Simulation summary

pristine amorphous HfO2, reaction aniline → NHPh* + H* (by N-H scission), 10 Pa gas pressure, 1.19 nm² cell; transition-state theory on ωB97M-V//r²SCAN+rVV10 (remark: r2SCAN+rVV10 missed its lab check on sticking probabilities; one patch of a glass that a learned potential made; the product can fall back, so it assumes a further step that takes 1 s); log10 of the net rate per site in s⁻¹ at 150 °C, ignoring competing reactions: -0.7; log10 of the net rate per site in s⁻¹ at 250 °C, ignoring competing reactions: -0.4; log10 of the net rate per site in s⁻¹ at 350 °C, ignoring competing reactions: -0.3; log10 of the net rate per site in s⁻¹ at 450 °C, ignoring competing reactions: -0.2
clean (111) surface of copper, reaction HfCp2Me2 → HfC11H13* + CH3* (HfCp2Me2 = bis(cyclopentadienyl)dimethylhafnium), 10 Pa gas pressure, 0.88 nm² cell; transition-state theory on rev-vdW-DF2//r²SCAN+rVV10 (remark: this method missed its lab check on sticking probabilities; crowded by its periodic images; from a constrained structure, not a true saddle; the product can fall back, so it assumes a further step that takes 1 s; with estimated vibrations); log10 of the net rate per site in s⁻¹ at 150 °C, ignoring competing reactions: -9.0; log10 of the net rate per site in s⁻¹ at 250 °C, ignoring competing reactions: -10.0; log10 of the net rate per site in s⁻¹ at 350 °C, ignoring competing reactions: -10.7; log10 of the net rate per site in s⁻¹ at 450 °C, ignoring competing reactions: -11.1
amorphous SiO2 with 4.1 OH per nm², reaction O-H* + Ru(EtCp)(NC4H4) → O-Ru(EtCp)* + pyrrole (Ru(EtCp)(NC4H4) = (ethylcyclopentadienyl)(pyrrolyl)ruthenium) at a full inhibitor layer of acetic acid (bound by AcOH + OH* → C2H3O2* + H2O; 3.4 per nm²), 1.45 nm² cell, gas at 10 Pa; transition-state theory on optB88-vdW//r²SCAN+rVV10 (remark: not checked against measurements; from a constrained structure, not a true saddle; one patch of a glass that a learned potential made; the separated products may be too high; the slab has a lower form; with estimated vibrations); log10 of the net rate per site in s⁻¹ at 150 °C, ignoring competing reactions: -18.4; log10 of the net rate per site in s⁻¹ at 250 °C, ignoring competing reactions: -15.3; log10 of the net rate per site in s⁻¹ at 350 °C, ignoring competing reactions: -13.2
amorphous Al2O3 surface bearing 7.2 OH groups per nm², reaction [C5H7O2]* + AlMe2(OiPr) → Me* + [C5H7O2]AlMe(OiPr)* (AlMe2(OiPr) = isopropoxodimethylaluminium) at a full inhibitor layer of acetylacetone (enol) (bound by Hacac + OH* → C5H7O2* + H2O; 3.6 per nm²), less one molecule per cell,, 10 Pa gas pressure, 1.11 nm² cell; transition-state theory on optB88-vdW//r²SCAN+rVV10 (remark: not checked against measurements; a higher saddle may lie on the way; one patch of a glass that a learned potential made; the product can fall back, so it assumes a further step that takes 1 s; the slab has a lower form; with estimated vibrations); log10 of the net rate per site in s⁻¹ at 150 °C, ignoring competing reactions: -6.1; log10 of the net rate per site in s⁻¹ at 250 °C, ignoring competing reactions: -8.0; log10 of the net rate per site in s⁻¹ at 350 °C, ignoring competing reactions: -9.4
bare Ru(0001), reaction Ru(EtCp)2 → C14H17Ru* + H* (by C-H scission; Ru(EtCp)2 = bis(ethylcyclopentadienyl)ruthenium) at a full inhibitor layer of methoxytrimethylsilane (bound by SiMe3(OMe) → SiC4H11O* + ½ H2; 2.5 per nm²), less one molecule per cell,, 1.57 nm² cell, gas at 10 Pa; transition-state theory on rev-vdW-DF2//r²SCAN+rVV10 (remark: not checked against measurements; a higher saddle may lie on the way; assumes that the H is carried off; with estimated vibrations); log10 of the net rate per site in s⁻¹ at 150 °C, ignoring competing reactions: 0.3; log10 of the net rate per site in s⁻¹ at 250 °C, ignoring competing reactions: -0.1; log10 of the net rate per site in s⁻¹ at 350 °C, ignoring competing reactions: -0.3
clean (110) surface of tungsten, reaction HfCp2Cl2 → Hf(C5H5)2Cl* + Cl* (HfCp2Cl2 = dichlorobis(cyclopentadienyl)hafnium), 10 Pa gas pressure, 1.13 nm² cell; transition-state theory on optB88-vdW//r²SCAN+rVV10 (remark: r2SCAN+rVV10 missed its lab check on sticking probabilities; an upper limit; no saddle was found; the adsorbed molecule has a nearly broken bond); log10 of the net rate per site in s⁻¹ at 150 °C, ignoring competing reactions: 4.1; log10 of the net rate per site in s⁻¹ at 250 °C, ignoring competing reactions: 4.1; log10 of the net rate per site in s⁻¹ at 350 °C, ignoring competing reactions: 2.9; log10 of the net rate per site in s⁻¹ at 450 °C, ignoring competing reactions: 0.5
bare TiN(100), reaction [C5H4N]* + MoF6 → F* + [C5H4N]MoF5* at a full inhibitor layer of pyridine (bound by pyridine → C5H4N* + ½ H2; 4.5 per nm²), 1.78 nm² cell, gas at 10 Pa; transition-state theory on r²SCAN+rVV10 (remark: not checked against measurements; each molecule is taken to wait as the bound ion; from a constrained structure, not a true saddle; in the adsorbed product the ligand only bridges to the surface; its electronic state is in doubt; the adsorbed precursor is ionized, so this holds only at about one per cell; the product can fall back, so it assumes a further step that takes 1 s; the top may be a constrained point on the way into the layer; with estimated vibrations); log10 of the net rate per site in s⁻¹ at 250 °C, ignoring competing reactions: -7.6; log10 of the net rate per site in s⁻¹ at 400 °C, ignoring competing reactions: -4.1; log10 of the net rate per site in s⁻¹ at 550 °C, ignoring competing reactions: -3.6
amorphous TiO2 with 4.1 OH per nm², reaction C6H11* + H2 → C6H12 + H* at a full inhibitor layer of 3-hexyne (bound by hexyne + H* → C6H11*; 2.7 per nm²), 1.46 nm² cell, gas at 10 Pa; transition-state theory on HSE06-D3(BJ)//r²SCAN+rVV10 (remark: r2SCAN+rVV10 missed its lab check on layers' densities and losses; one patch of a glass that a learned potential made; the loss may only thin the layer; with estimated vibrations); log10 of the net rate per site in s⁻¹ at 150 °C, ignoring competing reactions: -35.3; log10 of the net rate per site in s⁻¹ at 250 °C, ignoring competing reactions: -28.1; log10 of the net rate per site in s⁻¹ at 350 °C, ignoring competing reactions: -23.3; log10 of the net rate per site in s⁻¹ at 450 °C, ignoring competing reactions: -19.7
NH2/NH-terminated amorphous Si3N4 (4.3 NH2/nm², 4.3 NH/nm²), reaction N-H* + Ge2H6 → N-GeH2(GeH3)* + H2, 10 Pa gas pressure, 1.16 nm² cell; transition-state theory on r²SCAN+rVV10 (remark: this method missed its lab check on sticking probabilities; its edge-sharing tetrahedra may be unusually reactive; one patch of a glass that a learned potential made; the slab has a lower form; with estimated vibrations); log10 of the net rate per site in s⁻¹ at 150 °C, ignoring competing reactions: -16.3; log10 of the net rate per site in s⁻¹ at 250 °C, ignoring competing reactions: -13.0; log10 of the net rate per site in s⁻¹ at 350 °C, ignoring competing reactions: -10.8; log10 of the net rate per site in s⁻¹ at 450 °C, ignoring competing reactions: -9.1
amorphous WO3 with an OH density of 4.1 nm⁻², as a model of native W oxide, reaction O-H* + Ru(dmbd)(CO)3 → O-Ru(CO)3(dmbd·H)* (Ru(dmbd)(CO)3 = tricarbonyl(2,3-dimethylbutadiene)ruthenium), 10 Pa gas pressure, 1.46 nm² cell; transition-state theory on HSE06-D3(BJ)//r²SCAN+rVV10 (remark: r2SCAN+rVV10 missed its lab check on sticking probabilities; a lower path may exist; one patch of a glass that a learned potential made; the product can fall back, so it assumes a further step that takes 1 s); log10 of the net rate per site in s⁻¹ at 150 °C, ignoring competing reactions: -6.5; log10 of the net rate per site in s⁻¹ at 250 °C, ignoring competing reactions: -8.2; log10 of the net rate per site in s⁻¹ at 350 °C, ignoring competing reactions: -9.3; log10 of the net rate per site in s⁻¹ at 450 °C, ignoring competing reactions: -10.1
clean (110) surface of molybdenum, reaction [C4H7O]* + Mo(cht)(CO)3 → [C4H7O]Mo(cht)(CO)2* + CO (Mo(cht)(CO)3 = tricarbonyl(cycloheptatriene)molybdenum) at a full inhibitor layer of butanal (bound by butanal → C4H7O* + ½ H2; 5.9 per nm²), 10 Pa gas pressure, 1.54 nm² cell; transition-state theory on r²SCAN+rVV10 (remark: not checked against measurements; from a constrained structure, not a true saddle; the final products' energy is unknown; with estimated vibrations); log10 of the net rate per site in s⁻¹ at 150 °C, ignoring competing reactions: -45.0; log10 of the net rate per site in s⁻¹ at 250 °C, ignoring competing reactions: -37.2; log10 of the net rate per site in s⁻¹ at 350 °C, ignoring competing reactions: -31.9